DFT results

With HISS, we obtain for the (11-20) facet of Sc2TeSe [P-6m2] (film thickness 3.9 Å) (remark: doubtful: it includes the strain energy of another functional's geometry) a surface energy of 0.46 J/m².
With mBEEF, we obtain for the (010) facet of CsPdBr3 [C2/m] (film thickness 21.4 Å) (remark: doubtful: it includes the strain energy of another functional's geometry) a surface energy of 0.08 J/m².
With PET-OMat-S (machine-learned potential), we obtain for the (110) facet of Zr4CN3 [P4/mmm] (film thickness 6.9 Å) a surface energy of 1.26 J/m².
Calculations on the (001) surface of La2PtAs [Cmcm] (8.7 Å film) with WC (remark: doubtful: it includes the strain energy of another functional's geometry) yield a surface energy of 1.26 J/m².
Calculations on the (110) facet of W2MoCo3 [Pmm2] (film thickness 8.5 Å) with AM05 (remark: doubtful: it includes the strain energy of another functional's geometry) yield a surface energy of 3.05 J/m².
Calculations on the (110) surface of Pt5Cu [P4/mmm] (3.9 Å film) with r²SCAN+SOC (remark: doubtful: it includes the strain energy of another functional's geometry) yield a surface energy of 2.06 J/m².
With MEAM (force field), we obtain for the (101) facet of Pd5Cu4 [I4/mmm] (film thickness 6.7 Å) a surface energy of 1.49 J/m².
With PET-OMAD-S (machine-learned potential), we obtain for the (101) facet of NbRu3Ge2 [P4/mmm] (film thickness 5.7 Å) a surface energy of 2.02 J/m².
With LDA, we obtain for the (100) facet of BaAuSn3 [I4mm] (film thickness 7.5 Å) (remark: doubtful: it includes the strain energy of another functional's geometry) a surface energy of 0.73 J/m².
Calculations on the (10-10) facet of Ti3N [R-3c] (film thickness 4.4 Å) with PET-MAD-S 1.6 (machine-learned potential) yield a surface energy of 2.58 J/m².
Calculations on the (001) facet of Ga4SiO8 [C2/m] (film thickness 15.1 Å) with HSE06 yield a surface energy of 1.46 J/m².
With r2SCAN, we obtain for the (100) facet of Pd8AgTe2 [C2/m] (film thickness 13.8 Å) a surface energy of 0.64 J/m².
Calculations on the (10-11) surface of Ta3Nb4Co6 [R-3m] (8.4 Å film) with HSE06 (remark: doubtful: it includes the strain energy of another functional's geometry) yield a surface energy of 3.13 J/m².
With optB86b-vdW, we obtain for the (110) surface of MnRh2Al [Fm-3m] (8.4 Å film) (remark: doubtful: it includes the strain energy of another functional's geometry) a surface energy of 2.39 J/m².
Calculations on the (100) facet of IrCoNi2Al4 [I4mm] (film thickness 10.0 Å) with HSE06 (remark: doubtful: it includes the strain energy of another functional's geometry) yield a surface energy of 1.96 J/m².
Calculations on the (10-10) facet of FeCo3 [P-3m1] (film thickness 10.6 Å) with MEAM (force field) yield a surface energy of 2.01 J/m².
With BLYP, we obtain for the (010) facet of LaYIrGa [Amm2] (film thickness 6.2 Å) (remark: doubtful: it includes the strain energy of another functional's geometry) a surface energy of 0.85 J/m².
With PBEsol, we obtain for the (11-20) facet of Cd4ZnO5 [R3m] (film thickness 3.5 Å) a surface energy of 0.56 J/m².
With r²SCAN+D3(BJ), we obtain for the (100) facet of SnGeO4 [I41md] (film thickness 9.8 Å) (remark: doubtful: the cell isn't fully relaxed) a surface energy of 1.39 J/m².
With r2SCAN, we obtain for the (11-20) surface of Si5C3 [P3m1] (7.9 Å film) a surface energy of 1.43 J/m².
Calculations on the (010) facet of Pd3Au4 [Immm] (film thickness 3.9 Å) with HSE06 (remark: doubtful: it includes the strain energy of another functional's geometry) yield a surface energy of 1.33 J/m².
With HSE06, we obtain for the (110) surface of CaLaPdAu [F-43m] (12.7 Å film) (remark: doubtful: it includes the strain energy of another functional's geometry) a surface energy of 0.77 J/m².
With PET-OMAD-S (machine-learned potential), we obtain for the (100) facet of TaWMo [I4mm] (film thickness 12.7 Å) a surface energy of 3.73 J/m².
With r2SCAN, we obtain for the (010) surface of InAl4As2Sb3 [Cm] (6.4 Å film) a surface energy of 0.66 J/m².
Calculations on the (010) facet of HfCoSi3 [Cmmm] (film thickness 10.2 Å) with BEEF-vdW (remark: doubtful: it includes the strain energy of another functional's geometry) yield a surface energy of 2.22 J/m².
Calculations on the (110) facet of BaSrAgBi [F-43m] (film thickness 5.7 Å) with HSE06 yield a surface energy of 0.44 J/m².
Calculations on the (11-20) facet of MgCd2Sn2Se5 [R3m] (film thickness 4.1 Å) with MACE-MPA-0 (machine-learned potential) yield a surface energy of 0.10 J/m².
With PBEsol, we obtain for the (100) facet of Al2BP2As [I-4m2] (film thickness 7.3 Å) a surface energy of 0.84 J/m².
With PET-OMAD-S (machine-learned potential), we obtain for the (010) facet of Y6P5As [C2/m] (film thickness 11.9 Å) a surface energy of 1.62 J/m².
Calculations on the (10-10) surface of MgSc4PtCu2 [R-3m] (5.4 Å film) with HSE06 (remark: doubtful: it includes the strain energy of another functional's geometry) yield a surface energy of 1.39 J/m².
Calculations on the (11-20) facet of Nb2AuC [R3m] (film thickness 9.4 Å) with HSE06 (remark: doubtful: it includes the strain energy of another functional's geometry) yield a surface energy of 2.35 J/m².
Calculations on the (100) surface of V3PtN [C2/m] (17.6 Å film) with PET-OMat-S (machine-learned potential) yield a surface energy of 2.54 J/m².